Computed values

HSE06 on r²SCAN geometries predicts that a Ga atom (bonded to 4 O; 3.79 Å from the defect) at an O vacancy (charge +2; the missing O was bonded to 1 In, 2 Ga and 1 Zn; nearest metals In at 2.3 Å, Zn at 2.3 Å, Ga at 2.4 Å, Ga at 2.7 Å and Ga at 2.9 Å) in amorphous InGaZnO4 (remark: such values missed their lab check; a learned potential made the glass; includes a lasting rearrangement of the glass) has a ⁷¹Ga quadrupole coupling C_Q (eQV_zz/h) of -19.6 MHz.